With r2SCAN meta-GGA, we obtain for AlSeCl [Pnma] a r2SCAN electronic dielectric constant of 3.79.
Calculations on rhombohedral Li4NCl [R-3m, #166] with r2SCAN meta-GGA yield a clamped-ion dielectric permittivity ε(∞) of 3.68, a frequency of the lowest-lying optical mode of 138 1/cm, a maximum zone-center phonon frequency with LO-TO splitting of 704 1/cm and a frequency ω for in-phase motion of lithium and its periodic copies of 409 1/cm.
Calculations on orthorhombic VO2F [Pna21, #33] with r2SCAN meta-GGA yield a density ρ of 3.45 g/cc, an E_compound − E_competing phases of -7 meV/atom and an atomization energy per atom of 5.45 eV per atom.
With r2SCAN+rVV10, we obtain for monoclinic SiO2 [P21, #4] a magnetic moment of 0.0 μB/atom.
With r2SCAN+rVV10, we obtain for NaLiCl2 [R-3m] a magnetic moment of 0.0 μB/atom.
With r2SCAN+rVV10, we obtain for trigonal SiPCl [P3m1, #156] a calculated Eg of 2.5 eV.
With PBEsol, quasi-harmonic to first order, we obtain for ScCuGe [P-62m] an orientationally averaged linear TEC α at T = 300 K (GGA-PBEsol) of 12.4 ppm/°C, a mean linear CTE (300–1000 K, PBEsol) of 13.0 ppm/°C, an average Grüneisen parameter at 300 K (PBEsol) of 1.72 and an αV BT (300 K, PBEsol) of 4.25 MPa/K.
Calculations on trigonal rhodium platinum lead antimonide Rh3PtPbSb3 [P3m1, #156] with DFT (PBEsol) yield a magnetic moment of 0.0 μB/atom.
With a learned potential, on a structure that the potential relaxed and DFT didn't, we obtain for trigonal GeNbS4 [P-3m1, #164] a volume after relaxation with a machine-learning interatomic potential instead of DFT of 19.03 Å3/atom, a MLFF formation energy E_form of the MLFF-optimised structure without DFT re-optimisation of -0.716 eV per atom and a ML-potential decomposition energy (negative if stable, structure relaxed by the potential and not by DFT) of 92 meV/atom.
With r2SCAN meta-GGA, we obtain for hexagonal Na-Ag-Bi compound Na5AgBi2 [P-6m2, #187] a formation energy per atom of -0.4 eV per atom.
With r2SCAN meta-GGA, we obtain for LiPt2Zn [P4/mmm] a room-temperature resistivity of 4 μΩ-cm.
Calculations on orthorhombic NaAlSiS4 [I222, #23] with r2SCAN meta-GGA (remark: without LO-TO splitting) yield a highest phonon wavenumber at q = 0 (without LO–TO splitting) of 571 1/cm.